Calculated properties

Formula	System	Method	Remark	Result
hydroxylated m-ZrO2(-111) slab with 4.5 bridge-bonded OH per nm² of surface	Cl atom (in C3H7Cl2Si; bonded to Si, and to Zr of the surface; Cl-Si 2.20 Å, Cl-surface Zr 2.74 Å) of reacted Si(nPr)Cl3 (split into C3H7Cl2Si (on O and Zr) and Cl (on Zr)), coverage 0.75 per nm²	HSE06 ΔSCF on r2SCAN+rVV10 geometries	not checked against measurements; other products may be lower	core-level Cl 2p3/2 binding-energy shift (relative to Cl bonded to Si in gaseous Si(nPr)Cl3) -1.75 eV
bare α-Al2O3(0001)	Cl atom (bonded to Al of the surface) of reacted SiMeCl3 (split into CH3Cl2Si (on Al and O) and Cl (on Al)), coverage 0.73 per nm²	PBEsol ΔSCF on r2SCAN+rVV10 geometries	not checked against measurements; other products may be lower	core-level Cl 2p3/2 binding-energy shift (relative to Cl bonded to Si in gaseous SiMeCl3) -3.17 eV
p(2×1)-O/Mo(110) (0.5 ML, threefold hollow)	Cl atom (bonded to 3 Mo of the surface) of reacted BCl3 (split into BCl2 (on Mo and O) and Cl (on Mo)), coverage 0.89 per nm²	RPBE ΔSCF on r2SCAN+rVV10 geometries	not checked against measurements; other products may be lower	Cl 2p3/2 BE shift (after adding the work function of the surface without adsorbates, reference: Cl attached to B in BCl3 vapor) -2.90 eV
bare RuAl(110)	Cl atom (bonded to W, and to Ru of the surface; one of 2 alike) of intact adsorbed WCl6, coverage 1.00 per nm²	r2SCAN ΔSCF on r2SCAN+rVV10 geometries	not checked against measurements; at best metastable, as a reacted form is lower	Cl 2p3/2 BE shift (after adding the work function of the surface without adsorbates, reference: Cl attached to W in WCl6 vapor) -2.18 eV; ΔBE_initial(Cl 2p3/2) vs. Cl bonded to W in WCl6(g), with Φ of the adsorbate-free surface added 0.03 eV; final-state component ΔE_final of the Cl 2p3/2 shift from Cl bonded to W in WCl6 gas, after addition of the work function of the surface without adsorbate -2.21 eV
(2×2)-O/Ru(0001) (0.25 ML, hcp hollow)	Cl atom (bonded to 3 Ru of the surface) of reacted BCl3 (split into BCl2 (on O and Ru) and Cl (on Ru)), coverage 0.99 per nm²	RPBE ΔSCF on r2SCAN+rVV10 geometries	not checked against measurements; other products may be lower	Cl 2p3/2 BE shift (after adding the work function of the surface without adsorbates, reference: Cl attached to B in BCl3 vapor) -2.92 eV
α-cristobalite SiO2(101) with 4.9 Q³ silanols/nm²	Cl atom (in Cl4W; bonded to W; Cl-W 2.29 Å; one of 2 alike) of the adsorbed product of the step O-H* + WCl5 → O-WCl4* + HCl, coverage 0.61 per nm²	PBEsol ΔSCF on r2SCAN+rVV10 geometries	not checked against measurements; the product may have lower forms	Cl 2p3/2 BE shift (reference: Cl attached to H in HCl vapor) -2.50 eV
(111)-oriented CoSi2 with a bare surface ending in the atomic planes Si, Co, Si	Cl atom (bonded to Al, and to Si of the surface) of intact adsorbed AlMe2Cl, coverage 0.91 per nm²	PBEsol ΔSCF on r2SCAN+rVV10 geometries	not checked against measurements; at best metastable, as a reacted form is lower	core-level Cl 2p3/2 binding-energy shift (relative to Cl bonded to Al in gaseous AlMe2Cl, after adding the adsorbate-free surface's work function) -1.26 eV
bare (0001) β-Si3N4	Cl atom (bonded to Si, and to Si of the surface) of intact adsorbed SiMe3Cl, coverage 0.67 per nm²	PBEsol ΔSCF on r2SCAN+rVV10 geometries	not checked against measurements; the surface is metastable, as it has a lower form; at best metastable, as a reacted form is lower	Cl 2p3/2 binding energy shift relative to Cl bonded to Si in gas-phase trimethylchlorosilane 1.02 eV
AlN(10-10) (clean surface)	Cl atom (bonded to Al of the surface) of reacted SiMe3Cl (split into C3H9Si (on Al and N) and Cl (on Al)), coverage 1.08 per nm²	PBEsol ΔSCF on r2SCAN+rVV10 geometries	not checked against measurements; other products may be lower	Cl 2p3/2 binding energy shift relative to Cl bonded to Si in gas-phase trimethylchlorosilane -1.78 eV
clean W(110) surface	Cl atom (bonded to Mo, and to 3 W of the surface; one of 2 alike) of intact adsorbed MoCl5, coverage 0.88 per nm²	PBEsol ΔSCF on r2SCAN+rVV10 geometries	not checked against measurements; may be in another magnetic state; at best metastable, as a reacted form is lower	Cl 2p3/2 BE shift (after adding the work function of the surface without adsorbates, reference: Cl attached to H in HCl vapor) -2.86 eV
clean (-111)-oriented monoclinic HfO2 surface	Cl atom (bonded to B, and to Hf of the surface; one of 2 alike) of intact adsorbed BCl3, coverage 0.76 per nm²	r2SCAN ΔSCF on r2SCAN+rVV10 geometries	not checked against measurements	Cl 2p3/2 BE shift (reference: Cl attached to B in BCl3 vapor) -2.69 eV; Cl 2p3/2 CLS in the initial-state approximation, relative to Cl bonded to B in isolated BCl3 molecules -0.94 eV; Cl 2p3/2 core-level shift minus its initial-state part, relative to Cl bonded to B in gas-phase BCl3 -1.75 eV
bare C54-TiSi2(001)	Cl atom (bonded to Si, and to Ti of the surface) of intact adsorbed SiMe3Cl, coverage 0.64 per nm²	RPBE ΔSCF on r2SCAN+rVV10 geometries	not checked against measurements; the thin slab distorts; the surface is metastable, as it has a lower form; at best metastable, as a reacted form is lower	core-level Cl 2p3/2 binding-energy shift (relative to Cl bonded to Si in gaseous SiMe3Cl, after adding the adsorbate-free surface's work function) -0.91 eV